First-principles data

compound; space group; system; method; result
strontium calcium bismuth sulfide (Sr2Ca2Bi2S); I4/mmm; (100)-oriented surface, t_film = 10.3 Å; BEEF-vdW; E_vac − E_VBM 3.45 eV
cesium rubidium iron fluoride (Cs2RbFeF6); Fm-3m; (110)-oriented surface, t_film = 6.5 Å; HSE06; surface energy σ 0.26 J/m2